Computed values

hafnium disilicide (Cmcm), unsupported (110) film with a thickness of 0.47 nm, made, 8 atomic layers, both faces Si-terminated and cut 0.38 Å above the next Si layer, 300 K, current along [001]
functional: PBEsol on rescaled r²SCAN geometries
remark: not checked against measurements
Sharvin conductance per unit width: 4.47 G₀/nm
ballistic electrical conductance divided by cross-section area: 0.736 ×10¹⁵ S/m²
ballistic conductance per unit area relative to bulk: 1.75
(σ/τ)/(σ/τ)_bulk at equal constant τ: 1.33